First-principles data

Ag2CuSn (Pmm2) was studied in DFT (PBE), where its lattice constant a equals 4.718 Å, its lattice constant b equals 5.987 Å, its lattice constant c equals 5.074 Å, its density equals 9.222 g/cm³, its mean distance to the nearest neighbour equals 2.876 Å and its shortest distance from Cu to its first shell of neighbours equals 2.883 Å.
cubic SrCr7O12 (Im-3, No. 204) was studied in PBE+U, where its lattice constant a equals 7.504 Å.
Within DFT (PBEsol), tetragonal NaLaMoO5 (P4/nmm, No. 129) (at 3 GPa) is found to have a lattice constant a of 5.634 Å, a lattice constant c of 7.286 Å, a density of 4.852 g/cm³, a mean distance to the nearest neighbour of 2.034 Å and a mean distance from the Na site to its 4 nearest neighbours of 2.818 Å.
tetragonal PbCaSn2O6 (P4/mmm, No. 123) (at 12 GPa) was studied in DFT (PBE), where its lattice constant a equals 4.002 Å, its lattice constant c equals 8.006 Å, its density equals 7.521 g/cm³, its mean distance to the nearest neighbour equals 2.158 Å, its shortest distance from Sn to its first shell of neighbours equals 1.983 Å and its longest distance from Sn to its first shell of neighbours equals 2.020 Å.
Si5C3 (Cm) (-0.8% biaxial strain in the (001) plane) was studied in r2SCAN meta-GGA, where its lattice constant a equals 10.64 Å, its lattice constant b equals 3.197 Å, its lattice constant c equals 5.967 Å, its density equals 2.921 g/cm³, its mean distance to the nearest neighbour equals 1.854 Å and its shortest distance from Si to its first shell of neighbours equals 1.867 Å.
Within DFT-LDA, monoclinic AuSbBr4 (P2/m, No. 10) (at 1 GPa) is found to have a lattice constant a of 6.294 Å, a lattice constant b of 3.942 Å, a lattice constant c of 6.774 Å, a density of 6.322 g/cm³, a mean distance to the nearest neighbour of 2.730 Å and a mean distance from the Au site to its 6 nearest neighbours of 2.725 Å.
monoclinic ZnSCl (P2_1/m, No. 11) was studied in r2SCAN+D3(BJ), where its lattice constant a equals 3.746 Å, its lattice constant b equals 4.658 Å, its lattice constant c equals 6.517 Å, its density equals 3.925 g/cm³, its mean distance to the nearest neighbour equals 2.386 Å and its β of the conventional cell equals 98.64 °.
Within DFT (PBEsol), orthorhombic Co3Pt2Cu3Al8 (Pmm2, No. 25) is found to have a lattice constant a of 2.909 Å, a lattice constant b of 5.911 Å, a lattice constant c of 11.77 Å, a density of 7.989 g/cm³, a mean distance to the nearest neighbour of 2.507 Å and a shortest distance from Pt to its first shell of neighbours of 2.599 Å.